- tetragonal LiTi2Sb3 (space group P-4m2), at the lattice parameters of Ti2ZnSb3: OFR2 computed band gap 0.00 eV
- tetragonal Ag2La (space group I4/mmm): HSE computed band gap 0.00 eV
- monoclinic TaZrSi2 (space group P21/m): r2SCAN+SOC computed band gap 0.00 eV
- tetragonal HgF (space group I4/mmm), under 8 GPa pressure: rVV10 (remark: doubtful: two programs disagree under rVV10) computed band gap 0.38 eV
- Na4AgI5 (space group Immm): vdW-DF3-opt1 computed band gap 2.26 eV
- hexagonal SnHf3 (space group P63/mmc): WC computed band gap 0.00 eV
- LiTcF6 (space group Fm-3m): PBEsol+DMFT computed band gap 0.47 eV
- rhombohedral AuSr2O2F (space group R-3m): r²SCAN computed band gap 2.95 eV
- thortveitite-type Sc2Si2O7: DFT-LDA computed band gap 4.25 eV
- CsNaCdTe2 (space group I-4m2): r2SCANh computed band gap 2.14 eV
- SbNO (space group Cc), +1% biaxial strain in the (001) plane, other dimensions held: rev-vdW-DF2 computed band gap 1.07 eV
- tetragonal ordered CaS0.5Te0.5 (space group P4/mmm): HSE computed band gap 2.67 eV
- orthorhombic Zn3PbSSe3 (space group Pmm2), at the lattice parameters of PbCd3SSe3: r²SCAN computed band gap 0.98 eV
- YB2 (space group I4/mmm): DFT-LDA computed band gap 0.00 eV; vs measured: YB2 (P6/mmm): band gap = 0 eV (metallic, no gap)
- tetragonal Ta2YSi2C (space group P4/mmm), at the lattice parameters of YMo2Si2C: PBEsol+SOC computed band gap 0.00 eV
- orthorhombic ordered Cd0.5Zn0.5O (space group Pmn21): rSCAN computed band gap 0.52 eV